First-principles data

Within r2SCAN, Tl2TiF6 in P-3m1, No. 164 is found to have an elastic constant C11 of 53.7 GPa, an elastic constant C12 of 33.5 GPa, an elastic constant C13 of 24.5 GPa, an elastic constant C33 of 44.1 GPa, an elastic constant C44 of 12.7 GPa and an elastic constant C14 of -3.0 GPa.
MgMnSiO4 in Pnma, No. 62 was studied in r2SCAN+U, where its heat of formation equals -2.9 eV per atom.
Ti4CN in P2/m, No. 10 was studied in r2SCAN, where its N_3d(E_F) of Ti in states/(eV·Ti atom) equals 0.93, its N_2p(E_F) of C in states/(eV·C atom) equals 0.11 and its N_2p(E_F) of N in states/(eV·N atom) equals 0.055.
Within r2SCAN, TlGd(CO3)2 in C2/c is found to have a mean Bader effective charge Q_B of Tl of 0.85 e, a mean Bader effective charge Q_B of Gd of 2.30 e, a mean Bader effective charge Q_B of C of 2.36 e and a mean Bader effective charge Q_B of O of -1.31 e.
Within r2SCAN+rVV10, Y4SiI5 in C2/m is found to have a 4d-projected electron count per Y site in the occupied bands of 2.2, an occupied Y 4d band centre relative to E_F of -2.97 eV, a 3p-projected electron count per Si site in the occupied bands of 3.2, an occupied Si 3p band centre relative to E_F of -2.29 eV, a 5p-projected electron count per I site in the occupied bands of 5.3 and an occupied I 5p band centre relative to E_F of -4.88 eV.
Within r2SCAN+rVV10, CaYIn2Te4 in P2/m is found to have a shear modulus G of 22.2 GPa, a Young's modulus of 55.8 GPa, a Poisson's coefficient ν of 0.26, a theoretical density of 5.61 g cm⁻³, a bulk modulus of elasticity of 37.7 GPa and a universal elastic anisotropy index of 1.3.
Within r2SCAN+U, AcMnGeO5 in C2/c, No. 15 is found to have a heat of formation of -2.6 eV per atom.
Ag2AsCl5 in P1, No. 1 was studied in r2SCAN+rVV10, where its hole density-of-states effective mass equals 2.5 m0, its valence-band effective DOS at 300 K equals 1e+20 cm⁻³ and its energy separation between the two highest valence bands equals 1.08 eV.
YCuBC in P4/nmm, No. 129 was studied in r2SCAN, where its Im ε_inter at ħω = 0.5 eV equals 25, its Im ε_inter at ħω = 0.75 eV equals 17, its Im ε_inter at ħω = 1 eV equals 10, its Im ε_inter at ħω = 1.25 eV equals 12, its Im ε_inter at ħω = 1.5 eV equals 17 and its Im ε_inter at ħω = 2 eV equals 14.
Within r2SCAN+rVV10, AgAl5Se8 in P-42m is found to have a m_e* (∥ ab) of 0.27 m0 and an electron mass parallel to the c-axis of 0.42 m0.
Within HSE06, Hf3ZrO8 in P-1, No. 2 is found to have a computed bandgap energy of 5.5 eV.
PmRhH6 in R-3m, No. 166 was studied in r2SCAN shifted to the HSE06 gap, where its RI (long-wavelength limit) equals 2.62, its high-frequency relative permittivity equals 6.86, its RI at 589 nm equals 2.83, its birefringence in the long-wavelength limit equals 0.076, its birefringence at a wavelength of 589 nm equals 0.115 and its optical absorption edge at 1 μm⁻¹ (direct transitions only) equals 3.17 eV.
ZnIn2Te4 in I-4 was studied in r2SCAN+rVV10 shifted to the HSE06 gap, where its real part of the refractive index at 589 nm with the electric field perpendicular to c equals 3.51 and its n_c(589 nm) equals 3.44.
CePd2Ga3 in P6/mmm, No. 191 was studied in r2SCAN, where its minimum palladium–gallium bond distance d_min equals 2.65 Å and its minimum cerium–palladium bond distance d_min equals 3.11 Å.
LaYCo4P4 in P4/mmm was studied in r2SCAN, where its 5d-projected electron count per La site in the occupied bands equals 2.2, its occupied La 5d band centre relative to E_F equals -3.10 eV, its 4f-projected electron count per La site in the occupied bands equals 0.2, its occupied La 4f band centre relative to E_F equals -1.85 eV, its 4d-projected electron count per Y site in the occupied bands equals 2.3 and its 3d-projected electron count per Co site in the occupied bands equals 8.0.
ErFe2Si2 in I4/mmm, No. 139 was studied in r2SCAN, where its resistivity × MFP, worst axis equals 25.2 ×10⁻¹⁶ Ω m² and its spin polarisation of the current equals 85 %.
Rh2BiSb in P-6m2 was studied in r2SCAN, where its Im ε_inter at ħω = 3 eV equals 8.8 and its Im ε_inter at ħω = 5 eV equals 9.9.
CaRhPdIn in F-43m was studied in r2SCAN, where its unscreened intraband plasma energy equals 4.67 eV, its lowest-energy plasmon equals 7.48 eV, its plasmonic quality factor −ε_1/ε_2 at 633 nm equals 0.25, its solar absorptance α_s (opaque) equals 37 %, its VLT (10 nm film) equals 30 % and its average interband ε₂ between 800 and 2500 nm equals 29.
CsSrAlSe3 in Cmcm, No. 63 was studied in r2SCAN with spin–orbit coupling, where its band gap E_g including spin-orbit coupling (r2SCAN) equals 2.18 eV.
Within r2SCAN+rVV10, Rb4Fe2S5 in P-1, No. 2 is found to have a ΔE_hull of 0.0 meV per atom, an atomization energy per atom of 3.74 eV per atom and a theoretical density of 3.29 g cm⁻³.
MgPt9Ga2 in P4/mmm, No. 123 was studied in r2SCAN, where its reflectance dip wavelength equals 690 nm and its R at the reflectance dip equals 54 %.
Within r2SCAN, ruthenium-99 Mössbauer spectra of VRu2Rh5 in Fmm2, No. 42 is found to have an isomer shift at Ru nuclei with respect to a metallic Ru absorber of -0.03 mm/s, an eQV_zz(Ru) of -0.14 mm/s, a V_zz(Ru) of -1.85 ×10²¹ V/m² and a η_Q(Ru) of 0.00.
CoNi9Sb2 in P4/mmm, No. 123 was studied in r2SCAN, where its resistivity × MFP, worst axis equals 24.6 ×10⁻¹⁶ Ω m² and its spin polarisation of the current equals 22 %.
BaCu(CO3)2 in P-1, No. 2 was studied in r2SCAN, where its elastic constant C24 equals 15.6 GPa, its elastic constant C25 equals 17.4 GPa, its elastic constant C26 equals 15.3 GPa, its elastic constant C34 equals 12.8 GPa, its elastic constant C35 equals 11.3 GPa and its elastic constant C36 equals 6.9 GPa.